[PBE] PtS2, 2D slab (remark: without LO-TO splitting): maximum zone-center phonon frequency (no LO-TO splitting) = 323 1/cm
[GLLB-SC] SnSe, 2D slab, under an in-plane biaxial strain of -1%: calculated minimum direct band gap = 1.354 eV
[LDA] rock-salt InSb in Fm-3m: DOS within ~0.4 eV of E_F = 0.609 states/eV per atom
[PBE] orthorhombic PdAuSn8 in C222, #21, under 8 GPa: unit-cell edge length a = 6.372 angstrom, lattice parameter b = 11.39 angstrom, c = 6.322 angstrom, calculated density = 9.066 g/cm³, average nearest-neighbor distance ⟨d_NN⟩ = 2.766 angstrom, shortest Au nearest-neighbour distance = 2.810 angstrom
[HSE06@PBE] cubic MgZnAl4O8 in F-43m, #216: calculated E_gap = 6.38 eV
[PBEsol] trigonal Sn3C2Ge in P3m1, #156: DOS within ~0.4 eV of E_F = 0.194 states/eV per atom
[PBE] hexagonal HfCo6Ge6 in P6/mmm, #191: DOS within ~0.4 eV of E_F = 0.676 states/eV per atom
[PBEsol] rhombohedral SbBP2 in R3m, #160, under 4.5 GPa: density of states at the Fermi level = 0.244 states/eV per atom, average electron speed at the Fermi level = 12.95 10⁵ m/s
[PET-OMat-S (machine-learned potential)] cubic Ti4C3N in Pm-3m, #221: volume per atom = 10.0 A^3/atom
[LDA] orthorhombic AlTaO4 in Cmmm, #65: calculated E_gap = 1.78 eV
[PBE0@PBE] AlB3N4 in Pmm2, at 1 GPa: calculated E_gap = 5.29 eV
[MACE-MPA-0 (machine-learned potential)] FePd3B4 in Cm (remark: without LO-TO splitting): maximum zone-center phonon frequency (no LO-TO splitting) = 756 1/cm
[LDA] 33R-SiC in R3m, #160, -3% axial strain along [1-100] at fixed cross-section: electron band mass = 0.47 m₀; vs experiment: unstrained SiC (α, P63mc): electron mass = 0.6 m_e (averaged effective mass)
[PET-MAD-S 1.6+D3(BJ) (machine-learned potential)] tetragonal Ga3P2Sb in I-4m2, #119, (110) in-plane biaxial strain of -4.5%, no out-of-plane cell relaxation: total energy per atom referenced to zero strain = 50.97 meV per atom, average in-plane stress (σ_xx + σ_yy)/2 (tensile > 0) = -8.994 GPa
[rigid-ion Morse (force field)] cubic SrTiO3 in Pm-3m, +2.25% uniaxial strain along [111], other dimensions held: total energy per atom referenced to zero strain = 6.179 meV per atom, σ (uniaxial, tension positive) = 7.152 GPa
[SevenNet-0 (machine-learned potential)] Sr2PbTiO6 in P4/mmm: arithmetic mean of the Voigt and Reuss shear moduli = 72.81 GPa, Hill-averaged Young's modulus = 184.2 GPa, E − E(P4mm) = 36.02 meV per atom